formula & space group & method & remark & result \\
\hline
SrY2IrO6 & P21/c & DFT-r2SCAN & - & elastic stiffness C11 228 GPa; elastic stiffness C12 113 GPa; elastic stiffness C13 79.9 GPa; elastic stiffness C22 283 GPa; elastic stiffness C23 75.5 GPa; elastic stiffness C33 130 GPa \\
monoclinic Ba7SrPd3 & Cm & r2SCAN+rVV10 & - & elastic stiffness C44 8.7 GPa; elastic stiffness C55 3.2 GPa; elastic stiffness C66 3.6 GPa; elastic stiffness C15 0.0 GPa; elastic stiffness C25 -2.7 GPa; elastic stiffness C35 2.7 GPa \\
orthorhombic Ba2GaBiSb & Pmmn & r2SCAN+rVV10 & - & elastic stiffness C44 18.4 GPa; elastic stiffness C55 12.4 GPa; elastic stiffness C66 14.0 GPa \\
orthorhombic YScAu2 & Amm2 & DFT-r2SCAN & elastically unstable & elastic stiffness C11 144 GPa; elastic stiffness C12 77.8 GPa; elastic stiffness C13 89.7 GPa; elastic stiffness C22 111 GPa; elastic stiffness C23 72.1 GPa; elastic stiffness C33 151 GPa \\
monoclinic La6Cu6O17 & C2/m & DFT-r2SCAN & - & elastic stiffness C46 2.1 GPa \\
monoclinic AgSeS & P2/m & DFT-r2SCAN & - & elastic stiffness C46 -0.6 GPa \\
monoclinic KFePdO4 & P2/m & r2SCAN+U & - & elastic stiffness C44 19.8 GPa; elastic stiffness C55 23.0 GPa; elastic stiffness C66 66.1 GPa; elastic stiffness C15 -9.7 GPa; elastic stiffness C25 3.7 GPa; elastic stiffness C35 1.5 GPa \\
tetragonal Sr2PtAgN & P4/mmm & DFT-r2SCAN & - & elastic stiffness C11 104 GPa; elastic stiffness C12 21.2 GPa; elastic stiffness C13 43.7 GPa; elastic stiffness C33 253 GPa; elastic stiffness C44 25.8 GPa; elastic stiffness C66 21.1 GPa \\
triclinic C20H24N2O14Rb2 & P-1 & r2SCAN+rVV10 & - & elastic stiffness C45 3.0 GPa; elastic stiffness C46 0.7 GPa; elastic stiffness C56 -1.7 GPa \\
monoclinic RbCdI3·H2O & Cc & r2SCAN+rVV10 & - & elastic stiffness C46 -0.1 GPa \\
orthorhombic Y2GaSi2 & Immm & DFT-r2SCAN & - & elastic stiffness C11 146 GPa; elastic stiffness C12 48.2 GPa; elastic stiffness C13 61.8 GPa; elastic stiffness C22 121 GPa; elastic stiffness C23 54.0 GPa; elastic stiffness C33 190 GPa \\
monoclinic CoRuP2 & P2_1/m & DFT-r2SCAN & - & elastic stiffness C11 424 GPa; elastic stiffness C12 114 GPa; elastic stiffness C13 126 GPa; elastic stiffness C22 312 GPa; elastic stiffness C23 156 GPa; elastic stiffness C33 360 GPa \\